DFT results

Formula	Symmetry	Theory	Result
Na6CdBr6Cl2	No. 225	r2SCAN+rVV10	volume 25.8 Å3/atom
LiAgTe	F-43m	r2SCAN meta-GGA	energy offset between the first and second valence bands 0.00 eV
intermetallic BaSrPdAg	No. 216	r2SCAN meta-GGA	real part of the dielectric function at 633 nm 1.1; ε″(633 nm) 13
intermetallic Y2ScRh3	No. 65	r2SCAN meta-GGA	volume 18.8 Å3/atom